DFT results

Within PBEsol+U, ordered Ni$_2$Zn$_{0.5}$Cd$_{0.5}$O$_4$ (#82) (remark: doubtful: it includes the strain energy of another functional's geometry) is found to have a Ni$_2$ZnO$_4$–Ni$_2$CdO$_4$ mixing energy (I41/a endmembers as reference) of 14.40 meV per atom.